DFT results

Crystal; Space group; Case; Theory; Remark; Result
RbGeSbBr₆; P312, #149; (112̄0) facet, 3.6 Å slab; DFT-HSE06; -; calculated electronic band gap 3.0 eV
ordered PbSe₀.₅Te₀.₅; P2/m, #10; (110) facet, 3.8 Å slab; DFT-HSE06; -; "avg. NN distance rNN 2.832 angstrom; distance between the top and bottom atomic planes of the slab 3.236 angstrom; shortest interatomic contact 2.671 angstrom"
In₈Te₂Se₃S₃; Cm, #8; 2D sheet, 1 monolayer; HSE06+D3(BJ); -; calculated electronic band gap 2.0 eV
ordered TiIn₀.₅Ga₀.₅; P4/mmm, #123; (110) facet, 8.1 Å slab; DFT-r2SCAN; -; surface energy γ 1.5 J/m^2
MgCd₄Hg₃S₈; P3m1, #156; V_Cd[0] (site 4 of 4), simulation box of 48 atoms; GAM; doubtful: the moment doesn't fit the electron count, so bands are partly filled on this k-mesh; "net magnetic moment of the simulation cell (spin only) 1.514 Bohr magnetons; maximum atom-resolved spin moment 0.265 Bohr magnetons"
Ru₂CoAg; P3m1, #156; (112̄0) facet, 8.1 Å slab; DFT-PBEsol; -; surface energy γ 2.6 J/m^2
ordered Ge₀.₅Si₀.₅O₂; P4̄2₁m, #113; (001) facet, 11.2 Å slab; DFT-r2SCAN; -; calculated electronic band gap 1.6 eV
Ta₂Mo₅; R3̄m, #166; (0001) facet, 12.8 Å slab; r²SCAN+SOC; doubtful: it includes the strain energy of another functional's geometry; surface energy γ 3.1 J/m^2
LaCoNiP₂; -; film, in (100) orientation,, thickness ≈ 8 Å, Y substituted for the outermost La; DFT-HSE06; -; calculated electronic band gap 0.0 eV
InS; -; Ge substituting for In in a sheet, 1 in 18; HSE12s; doubtful; net magnetic moment of the simulation cell (spin only) 1 Bohr magnetons
ZrRuI₆; P31m, #157; Sc_Zr, 1/6 substitution; r²SCAN+rVV10; -; "net magnetic moment of the simulation cell (spin only) 1 Bohr magnetons; maximum atom-resolved spin moment 0.260 Bohr magnetons"
CrPt6Ni; P4/mmm; neutral Cr vacancy, 32-atom cell; DFT-PBEsol; doubtful: the cell isn't fully relaxed; "density of states within about 0.4 eV of the Fermi energy 1.356 states/eV per atom; spin polarization near the Fermi level 26.62 %; net magnetic moment of the simulation cell (spin only) 3.557 Bohr magnetons; maximum atom-resolved spin moment 2.176 Bohr magnetons"
Ba₃Hf₂ZrO₉; P3̄m1, #164; Bi_Hf, 1/6 substitution; DFT-r2SCAN; -; "net magnetic moment of the simulation cell (spin only) 1 Bohr magnetons; maximum atom-resolved spin moment 0.180 Bohr magnetons"
MgIrAgIn; F4̄3m, #216; (110) facet, 9.1 Å slab; LDA (VWN); doubtful: it includes the strain energy of another functional's geometry; surface energy γ 1.3 J/m^2
Ge₇C₅; Cm, #8; -; DFT-r2SCAN; doubtful; density of states within about 0.4 eV of the Fermi energy 0.109 states/eV per atom
Co23B6; Fm-3m; Sb substituting for Co (next to 3 B), 1 in 23; DFT-r2SCAN; -; "density of states within about 0.4 eV of the Fermi energy 0.843 states/eV per atom; spin polarization near the Fermi level -63.14 %; net magnetic moment of the simulation cell (spin only) 33.83 Bohr magnetons; maximum atom-resolved spin moment 2.293 Bohr magnetons"
Li₂PdI₆; P3̄1m, #162; 2D sheet, 2-layer stack; HISS+SOC; -; calculated direct gap Eg,dir 1.274 eV
Hf₅Sb₃; Fmmm, #69; -; DFT-r2SCAN; -; "unit-cell edge length a 10.30 angstrom; b 10.30 angstrom; lattice constant c 13.09 angstrom"
WVS2Te2; P-6m2; Sb substituting for V, 1 in 4; r²SCAN+D3(BJ); -; "density of states within about 0.4 eV of the Fermi energy 0.418 states/eV per atom; spin polarization near the Fermi level 6.99 %; net magnetic moment of the simulation cell (spin only) 3.4 Bohr magnetons; maximum atom-resolved spin moment 1.297 Bohr magnetons"
GeSb₄STe₆; P3̄m1, #164; Pb_Sb (next to 6 Te), 1/12 substitution; r²SCAN+rVV10; -; substitutional energy -0.4 eV
HfZrSe10; Amm2; -; SevenNet-l3i5+D3(BJ) (machine-learned potential); -; E_form -0.6 eV/atom
Cr4CP3; C2; -; DFT-PBEsol; -; E_form -0.1 eV/atom
YbMnSb₂; P4/nmm, #129; V_Mn[0], simulation box of 32 atoms; DFT-PBEsol; "doubtful; 4f levels left out"; calculated HOMO-LUMO energy gap ΔEHL 0.000 eV
W₃Ag; Immm, #71; -; DFT-r2SCAN; -; "density of states within about 0.2 eV of the Fermi energy 0.620 states/eV per atom; mean Fermi velocity ⟨vF⟩ 4.258 10⁵ m/s"